## dissociation of Ru(acac)3* into Ru(acac)2* and acac* on Ru(101̄5) with 10.6 preadsorbed B atoms per nm², 1.69 nm² cell, acac: acetylacetonate
harmonic transition-state theory on r2SCAN+rVV10//rev-vdW-DF2 results
remark: the same calculation in rev-vdW-DF2 missed its lab check on clean surfaces' barriers; the surface itself rearranges; the search may have missed a lower arrangement of the layer; DFT didn't follow the whole path; may be too fast, as any rise to the separated fragments isn't counted
common logarithm of the reaction probability per molecule striking the surface from the gas at 300 °C: 0.0